Simulation summary

Formula & Symmetry & Case & Functional & Remark & Surface energy σ [J/m^2] \\
\hline
AgZn$_3$ & P-4m2 & (100) surface & r2SCAN meta-GGA & - & 0.93 \\
BaPdS & P2$_1$3 & (100) surface & DFT (PBEsol) & - & 0.63 \\
Cu$_2$HgSiSe$_4$ & I-42m & (101) surface & r2SCAN meta-GGA & - & 0.37 \\
Cu2AuVSe4 & P-42m & (001) surface & r2SCAN meta-GGA & - & 0.39 \\
Mg$_5$ZnSn$_6$Sb$_{12}$ & I-4 & (103) surface & r2SCAN meta-GGA & may be polar & 0.58 \\
Ag$_2$Au & Immm & (110) surface & r2SCAN meta-GGA & - & 0.92 \\
Sn5O6 & P21/c & (90-2) surface & r²SCAN+rVV10 & - & 0.70 \\
TbGaF4 & Cm & (110) surface & r2SCAN meta-GGA & - & 0.29 \\
CoAl$_5$Te$_3$O$_{18}$ & P321 & (11-20) surface, NSP calculation & r2SCAN meta-GGA & - & 1.75 \\
Zr$_6$In$_2$N & Fm-3m & (111) surface & r2SCAN meta-GGA & - & 1.54 \\
Sr$_4$As$_2$O & I4/mmm & (001) surface & r²SCAN+rVV10 & - & 0.65 \\
NiPtSe$_2$Br$_2$ & P-3m1 & (01-14) surface & r²SCAN+rVV10 & - & 0.56 \\
Na$_5$C$_4$S$_2$ & P-3m1 & (0001) surface & r2SCAN meta-GGA & - & 0.04 \\
ZrNb5 & P-3m1 & (10-12) surface & r²SCAN+rVV10 & - & 2.28 \\
TiWO$_4$ & C2/m & (311) surface & r²SCAN+rVV10 & - & 1.59 \\
LaTh$_2$CuAs$_4$ & I-42d & (101) surface & r2SCAN meta-GGA & - & 1.15 \\
Cu2HgSnTe4(101) slab & I-4, #82 & - & r²SCAN+rVV10 & - & 0.47 \\
Be$_2$Mn$_2$Al$_3$Rh$_5$Se$_{16}$ & P2 & (110) surface & r2SCAN meta-GGA & - & 0.63 \\
Sr$_4$Ga$_8$Ge$_{15}$ & I-42m & (103) surface & r²SCAN+rVV10 & perhaps lowered by a distortion & 1.05 \\
Si$_2$C & P4$_3$2$_1$2 & (301) surface & r2SCAN meta-GGA & - & 1.72 \\
Nb$_2$Ni & I4/mcm & (310) surface, NSP calculation & r2SCAN meta-GGA & - & 2.65 \\
In$_4$AsSe$_3$ & Pm-3m & (111) surface & r2SCAN meta-GGA & - & 0.27 \\
Mg$_4$Ni$_6$Ge$_2$O$_{12}$(AsO$_4$) & Cm & (10-1) surface & r2SCAN meta-GGA & - & 1.09 \\
ordered Hg$_{0.25}$Zn$_{0.75}$Se & Pmn2$_1$ & (230) surface & r²SCAN+rVV10 & - & 0.43 \\
BaLaTi$_2$O$_5$N & Pmc2$_1$ & (100) surface & r2SCAN meta-GGA & - & 0.93 \\
Hf4Be4AlGe3 & P-6m2 & (11-21) surface & DFT (PBEsol) & - & 2.11 \\
KTlGa2Te3 & P2/m & (11-1) surface & r²SCAN+rVV10 & - & 0.36 \\
WMo$_2$Se$_2$S$_4$ & R3m & (11-20) surface & r²SCAN+rVV10 & - & 2.01 \\
PbGeF$_6$ & R-3 & (10-10) surface & r2SCAN meta-GGA & - & 0.29 \\
TiSnCl$_6$ & R-3 & (11-20) surface & r²SCAN+rVV10 & perhaps lowered by a distortion & 0.19 \\
MnSiN$_2$ & Pna2$_1$ & (100) surface & r2SCAN meta-GGA & - & 1.95 \\
CdZn$_2$I$_6$ & Pc & (10-1) surface & r²SCAN+rVV10 & - & 0.15 \\